DFT results

interstitial N in an amorphous SiO2 stack with W(110) electrodes on both sides and 1.8 extra O per nm², 1.3 Å from the electrode's outer plane at interface 1, 8.8×10¹³ per cm² by r2SCAN meta-GGA (remark: one site in one model) => electron transfer to the electrode from the defect (QTAIM/Bader), number of electrons -0.53, nearest-neighbour distance of the N atom (N–Si) 1.75 Å, Bader partial charge of N -1.75 e
interstitial O in a stack of orthorhombic Hf0.5Zr0.5O2 between TiN(111) electrodes, 1.2 Å from the electrode's outer plane at interface 2, 6.3×10¹³ per cm² by HSE06 hybrid DFT (remark: one site in one model; run without spin) => electron transfer to the electrode from the defect (QTAIM/Bader), number of electrons -0.83, Bader partial charge of O -1.42 e
substitutional Al at the Hf site in amorphous HfO2 between two Pt(111) electrodes, 3.1 Å from the electrode's outer plane at interface 1, in the amorphous HfO2, at a site bonded to 6 O, 9.9×10¹³ per cm² by r2SCAN meta-GGA (remark: one site in one model) => electron transfer to the electrode from the defect (QTAIM/Bader), number of electrons -0.41, nearest-neighbour distance of the Al atom (Al–O) 1.84 Å, Bader partial charge of Al 2.60 e
an O vacancy in a stack of amorphous HfO2 between W(110) electrodes, 1.3 Å from the electrode's outer plane at interface 2, at a site bonded to 1 Hf + 3 W, 8.8×10¹³ per cm² by LAK (remark: one site in one model) => electron transfer to the electrode from the defect (QTAIM/Bader), number of electrons 1.10
interstitial O in a stack of monoclinic HfO2(001) between TiN(111) electrodes, 1.3 Å from the electrode's outer plane at interface 2, 6.3×10¹³ per cm² by HSE06 hybrid DFT (remark: one site in one model) => electron transfer to the electrode from the defect (QTAIM/Bader), number of electrons -0.77, Bader partial charge of O -1.46 e
interstitial O in a stack of monoclinic ZrO2(010) between TiN(001) electrodes with 5.5 more O per nm², 1.8 Å from the electrode's outer plane at interface 2, 9.2×10¹³ per cm² by DFT (PBEsol) (remark: one site in one model; the defect moves or rebonds away from this site) => electron transfer to the electrode from the defect (QTAIM/Bader), number of electrons -0.83, Bader partial charge of O -1.05 e
La on Al's site in a stack of amorphous Al2O3 between Mo(110) electrodes with 6.2 more O per nm², 2.4 Å from the electrode's outer plane at interface 1, at a site bonded to 5 O, 8.9×10¹³ per cm² by HSE06 hybrid DFT (remark: one site in one model) => electron transfer to the electrode from the defect (QTAIM/Bader), number of electrons 0.04, Bader partial charge of La 2.03 e
substitutional Al at the Hf site in amorphous HfO2 between two Ru(0001) electrodes, 2.6 Å from the electrode's outer plane at interface 1, at a site bonded to 5 O + 3 Ru, 10.5×10¹³ per cm² by DFT (PBEsol) (remark: one site in one model; includes another atom's leaving its site) => electron transfer to the electrode from the defect (QTAIM/Bader), number of electrons -0.40, Bader partial charge of Al 2.51 e
interstitial N in a stack of amorphous HfO2 between TaN(001) electrodes with 4.8 more O per nm², 1.6 Å from the electrode's outer plane at interface 1, 8.0×10¹³ per cm² by r2SCAN meta-GGA (remark: one site in one model) => electron transfer to the electrode from the defect (QTAIM/Bader), number of electrons -1.40, nearest-neighbour distance of the N atom (N–Ta) 1.87 Å, Bader partial charge of N -1.47 e
interstitial O in a heterostructure of amorphous HfO2 between Ti3AlC(001) electrodes, 1.2 Å from the electrode's outer plane at interface 1, 7.2×10¹³ per cm² by HSE06 hybrid DFT (remark: one site in one model; run without spin) => electron transfer to the electrode from the defect (QTAIM/Bader), number of electrons -1.10, Bader partial charge of O -1.53 e
La replacing Al in the W(110) / a-Al2O3 / W(110) stack with 6.2 O atoms per nm² in excess, 9.5 Å from the electrode's outer plane at interface 1, in the amorphous Al2O3, at a site bonded to 5 O, 8.8×10¹³ per cm² by HSE06 hybrid DFT (remark: one site in one model; unstable Bader basins) => electron transfer to the electrode from the defect (QTAIM/Bader), number of electrons 0.01, Bader partial charge of La 2.20 e
substitutional C at the O site in amorphous Al2O3 between two Ru(0001) electrodes, 1.3 Å from the electrode's outer plane at interface 1, at a site bonded to 2 Al + 1 Ru, 10.5×10¹³ per cm² by LAK (remark: one site in one model; the defect moves or rebonds away from this site) => electron transfer to the electrode from the defect (QTAIM/Bader), number of electrons 0.37, Bader partial charge of C -1.17 e
O interstitial in a TiN(001)/amorphous Ta2O5/TiN(001) stack with 5.2 additional O per nm², 1.8 Å from the electrode's outer plane at interface 2, 8.6×10¹³ per cm² by DFT (PBEsol) (remark: one site in one model; includes another atom's leaving its site) => electron transfer to the electrode from the defect (QTAIM/Bader), number of electrons -1.31, Bader partial charge of O -0.98 e
substitutional Cl on the O site in the W(001)/orthorhombic Hf0.5Zr0.5O2/W(001) stack, 2.3 Å from the electrode's outer plane at interface 1, at a site bonded to 2 Hf + 1 W, 7.5×10¹³ per cm² by LAK (remark: one site in one model) => electron transfer to the electrode from the defect (QTAIM/Bader), number of electrons 0.34, Bader partial charge of Cl -0.80 e
F on O's site in a stack of amorphous HfO2 and amorphous SiO2 between TiN(001) electrodes with 1.7 more O per nm², 2.1 Å from the electrode's outer plane at interface 2 (with the amorphous SiO2), at a site bonded to 1 Si + 1 Ti, 8.6×10¹³ per cm² by DFT (PBEsol) (remark: one site in one model) => electron transfer to the electrode from the defect (QTAIM/Bader), number of electrons 0.41, Bader partial charge of F -0.87 e
interstitial F in a stack of amorphous SiO2 between Mo(110) electrodes with 1.8 more O per nm², 1.7 Å from the electrode's outer plane at interface 1, 8.9×10¹³ per cm² by r2SCAN meta-GGA (remark: one site in one model) => electron transfer to the electrode from the defect (QTAIM/Bader), number of electrons -0.69, nearest-neighbour distance of the F atom (F–Mo) 2.14 Å, Bader partial charge of F -0.73 e
F-substituted O site in an a-SiO2 stack with Ru(0001) electrodes on both sides and 1.1 more O per square nanometre, 2.4 Å from the electrode's outer plane at interface 1, at a site bonded to 1 Ru + 1 Si, 10.5×10¹³ per cm² by LAK (remark: one site in one model) => electron transfer to the electrode from the defect (QTAIM/Bader), number of electrons 0.48, Bader partial charge of F -0.89 e
C on O's site in a stack of amorphous Al2O3 between TiN(001) electrodes with 5.2 more O per nm², 2.0 Å from the electrode's outer plane at interface 1, at a site bonded to 2 Al + 1 Ti, 8.6×10¹³ per cm² by LAK (remark: one site in one model) => electron transfer to the electrode from the defect (QTAIM/Bader), number of electrons -0.22, Bader partial charge of C -1.73 e